| compound | symmetry | case | method | result |
|---|---|---|---|---|
| LaYNiMnO6 | Pc | - | r²SCAN | density 6.47 g cm⁻³; energy relative to competing phases 18 meV/atom; cohesion energy 6.13 eV/atom |
| Sr4ZrN4 | Cmcm | no spin | PBE | density 4.56 g cm⁻³; cohesion energy 4.50 eV/atom |